DFT results

When Ta4NiGa (space group P4/mcc, No. 124) is calculated with r²SCAN, the ρ_calc is 14.60 g cm⁻³, the energy above the convex hull of competing phases is -6 meV per atom, the E_coh per atom is 6.84 eV atom⁻¹ and the DOS at EF is 0.50 per eV per atom.
We ran r²SCAN+rVV10 on NaPb4S5 (space group Immm, No. 71) and found that its ρ_calc is 6.76 g cm⁻³, its energy above the convex hull of competing phases is 11 meV per atom, its E_coh per atom is 3.62 eV atom⁻¹ and its DOS at EF is 0.36 per eV per atom.
When Zr4N5 (space group C2/m, No. 12) is calculated with r²SCAN, the ρ_calc is 6.07 g cm⁻³, the energy above the convex hull of competing phases is -6 meV per atom, the E_coh per atom is 7.03 eV atom⁻¹ and the DOS at EF is 0.22 per eV per atom.
When LiCuGa2Te4 (space group I-4, No. 82) is calculated with r²SCAN+rVV10, the ρ_calc is 5.33 g cm⁻³, the energy above the convex hull of competing phases is 10 meV per atom and the E_coh per atom is 3.22 eV atom⁻¹.